Calculated properties

At the GGA-PBEsol level, monoclinic Ba2CPNI2 (space group Cm) shows an electron effective mass of 1.66 m0.
According to HSE, tetragonal YScN2 (space group P4/mmm) (superlattice with 1/1 periodicity) (remark: doubtful) has an electron effective mass of 0.24 m0.
At the r²SCAN level, tetragonal Be8CoIrAl2 (space group P-4m2) (superlattice with 1/1 periodicity) (remark: doubtful) shows an electron effective mass of 0.21 m0.
According to HSE, Sr2Sb2O4BrCl (space group P-1) (2 + 2 superlattice) has an electron effective mass of 0.95 m0.
At the HSE level, orthorhombic Mg3ZnSeSTe2 (space group Pmm2) (superlattice with 1/1 periodicity) shows an electron effective mass of 0.22 m0.
At the HLE17 level, tetragonal Ag2ScInS4 (space group I-4) (superlattice with 1/1 periodicity) shows an electron effective mass of 1.21 m0.
According to GGA-PBEsol, Al2SeS (space group Cmmm) (1 + 1 superlattice) (remark: doubtful: the gap is so narrow that the bands may be inverted) has an electron effective mass of 0.38 m0.
At the DFT-LDA level, orthorhombic BaSrTi2O6 (space group Pmm2) (superlattice with 2/2 periodicity) shows an electron effective mass of 0.60 m0.
At the revTPSS level, tetragonal Ca2GeSiN4 (space group I-4) shows an electron effective mass of 0.33 m0.
At the SOGGA level, orthorhombic Ca2CdZnS4 (space group Pmm2) shows an electron effective mass of 0.25 m0.
According to r²SCAN, monoclinic Ba2ZrPbO6 (space group C2/m) has an electron effective mass of 0.37 m0.
According to r2SCAN+D4, trigonal NaCuClI (space group P3m1) has an electron effective mass of 0.27 m0.
According to GGA-PBEsol, CsRbHfF4Br2 (space group P2/m) (2 + 2 superlattice) has an electron effective mass of 0.98 m0.
According to TASK, LuScH2Br4 (space group P-3m1) (2 + 2 superlattice) (remark: doubtful) has an electron effective mass of 3.74 m0.
At the HSE level, hafnon (HfSiO4) shows an electron effective mass of 3.16 m0.
At the GGA-PBEsol level, monoclinic Rb2HfF4Br2 (space group C2/m) shows an electron effective mass of 2.16 m0.
According to r²SCAN, tetragonal Zn2SeS (space group P-4m2) (superlattice with 1/1 periodicity) has an electron effective mass of 0.16 m0.
According to MS0, beta-cristobalite-type GeO2 (space group I-42d) has an electron effective mass of 0.49 m0.
According to SG4, orthorhombic Cs2PdBiSb (space group Amm2) (superlattice with 1/1 periodicity) has an electron effective mass of 0.25 m0.
At the AM05 level, trigonal NaLiSc2S4 (space group P3m1) (superlattice with 2/2 periodicity) shows an electron effective mass of 0.80 m0.
According to HSE, AgGaS2 (space group P3m1) has an electron effective mass of 0.34 m0.
According to r²SCAN, Na2SrSe2 (space group P-3m1) has an electron effective mass of 0.25 m0.
At the r²SCAN level, CrWMn2O8 (space group Amm2) (1 + 1 superlattice) (remark: doubtful) shows an electron effective mass of 2.75 m0.
At the TASK level, Cs2Pb2AsP (space group R3m) (2 + 2 superlattice) shows an electron effective mass of 0.31 m0.
According to GLLB-SC, tetragonal TiO2 (space group I4_1/amd) has an electron effective mass of 1.16 m0. In experiments on TiO2 (anatase, I41/amd), the electron mass is 1 m_e (smallest effective mass, slightly oxygen-deficient).
According to DFT-LDA, orthorhombic SnPbSb2O4Cl2 (space group Amm2) has an electron effective mass of 0.31 m0.
At the GGA-PBEsol level, rhombohedral Ag2AlGaO4 (space group R-3m) (superlattice with 2/2 periodicity) shows an electron effective mass of 0.45 m0.
At the optB86b-vdW level, MoWN4 (space group P-6m2) (1 + 1 superlattice) shows an electron effective mass of 0.93 m0.
At the DFT-LDA level, triclinic Sr2Ag2Bi2Se3S3 (space group P-1) (superlattice with 2/2 periodicity) shows an electron effective mass of 0.26 m0.
According to GGA-PBEsol, monoclinic In2NbVO8 (space group C2/m) (superlattice with 2/2 periodicity) has an electron effective mass of 2.71 m0.
According to r²SCAN, MgSiAsP (space group P-4) (2 + 2 superlattice) has an electron effective mass of 0.36 m0.
At the r²SCAN level, scheelite-type CaMoO4 (space group I4_1/a) shows an electron effective mass of 2.73 m0.